Calculated properties

KNa$_5$H$_4$F$_2$ (Cmmm); r2SCAN+D4; static permittivity 10.3